First-principles data

Q: What does DFT-PBE give for Li2ScTaS4 (space group P2/m) (+1.5% uniaxial strain along [010])?
A: The lattice constant a is 6.112 Å, the lattice constant b is 3.548 Å, the lattice constant c is 6.291 Å, the density is 4.480 g/cm³, the mean distance to the nearest neighbour is 2.545 Å and the shortest distance from Li to its first shell of neighbours is 2.564 Å.

Q: What does DFT (r2SCAN) give for K3LaBr6 (space group Fm-3m)?
A: The lattice constant a is 11.99 Å, the density is 2.834 g/cm³ and the mean distance to the nearest neighbour is 3.192 Å.